| compound | symmetry | system | method | remark | m_e* [m0] | lab value |
|---|---|---|---|---|---|---|
| zinc blende gallium monophosphide | - | -0.8% equibiaxial strain in (001) | DFT-PBEsol | - | 0.30 | unstrained GaP (zincblende, F-43m): electron mass = 0.35 m_e |
| wurtzite cadmium(II) selenide | P63mc | -2% equibiaxial strain in (0001) | r2SCAN+rVV10 | - | 0.10 | unstrained CdSe (P63mc): electron mass = 0.13 m_e (mean value) |
| ordered AlAs0.5Sb0.5 | P-4m2 | at 4 gigapascals | RPBE | - | 0.19 | - |
| defect chalcopyrite zinc gallium sulfide | I-4 | at the lattice parameters of CdGa2S4 | DFT-PBEsol | - | 0.21 | - |
| Li2O | Fm-3m | -1% biaxial strain in the (001) plane | DFT-PBE | doubtful | 0.56 | - |
| Sc2InN3 | I4/mmm | +1.5% equibiaxial strain in (001), other strain components zero | r2SCAN+rVV10 | - | 0.35 | - |
| cubic boron monoarsenide | F-43m | +3% equibiaxial strain in (001) | PBE+D3(BJ) | - | 0.30 | - |
| boron nitride | F-43m | [110] axis strained uniaxially by -1.2% | DFT-PBEsol | - | 0.38 | - |
| MgSe2 | Pa-3 | at the lattice parameters of MgTe2 | DFT-PBEsol | - | 0.62 | - |
| zinc telluride | F-43m | - | PBE+U | - | 0.09 | electron mass = 0.122 m_e (cubic) |
| rock salt calcium monoselenide | - | at 6 gigapascals | DFT-r2SCAN | - | 0.36 | - |
| ordered In0.5Al0.5N | Pmc21 | at the lattice parameters of GaAlN2 | DFT (LDA) | - | 0.26 | - |
| cesium dichloroiodate | R-3m | - | DFT-PBEsol | - | 0.86 | - |
| 3C-carborundum | F-43m | +0.5% equibiaxial strain in (001) | DFT-PBE | doubtful: the result may have an error that comes from the set-up or the analysis | 0.30 | unstrained SiC (zincblende, F-43m): electron mass = 0.31 m_e |
| strontiofluorite (strontium difluoride) | - | - | RPBE | - | 0.52 | - |
| AgAlTe2 | I-42d | - | DFT-PBEsol | - | 0.10 | - |
| wurtzite zinc monoxide | P63mc | - | DFT-PBEsol | - | 0.13 | electron mass = 0.28 m_e (wurtzite, isotropic) |
| zinc-blende BP | F-43m | -2.4% biaxial strain in the (001) plane | PBEsol+D3(BJ) | - | 0.31 | unstrained BP (zincblende, F-43m): electron mass = 0.67 m_e (300 K) |
| ordered Mg0.5Zn0.5O | P3m1 | [0001] axis strained uniaxially by +4.5% | PBEsol+D3 | - | 0.24 | - |
| cristobalite-type BPO4 | I-4 | - | DFT (LDA) | - | 0.66 | - |
| TiSi3C4 | P-4m2 | -2% biaxial strain in the (001) plane | DFT-r2SCAN | doubtful | 0.78 | - |
| antifluorite Li2Se | Fm-3m | - | PBEsol+SOC | - | 0.37 | - |
| NaMgAs | P4/nmm | +2% biaxial strain in the (001) plane, other dimensions held | DFT (LDA) | - | 0.11 | - |
| HgZn2S3 | P3m1 | - | DFT-PBEsol | - | 0.10 | - |
| Li3Sb | Fm-3m | +3.6% shear strain between [001] and [110] | PBEsol+D3 | doubtful: differences from other cells or methods may come from unequal k-meshes, smearings or other settings | 0.35 | - |
| Sr2ZnN2 | I4/mmm | +1.5% equibiaxial strain in (001) | RPBE | - | 0.35 | - |
| BeZnS2 | P-4m2 | - | LDA (VWN) | - | 0.40 | - |
| half-Heusler ScNiSb | F-43m | at 10 gigapascals | DFT-r2SCAN | - | 0.77 | - |
| TiOS | P213 | at the lattice parameters of ZrOS | DFT-PBEsol | - | 1.63 | - |
| CaAlSiH | P3m1 | at the lattice parameters of SrAlSiH | GLLB-SC | - | 0.33 | - |
| hexagonal lanthanum oxysulphide | P-3m1 | - | LDA (VWN) | doubtful | 0.96 | - |
| InB3N4 | P-43m | +1.5% biaxial strain in the (001) plane, other dimensions held | DFT-PBE | - | 0.91 | - |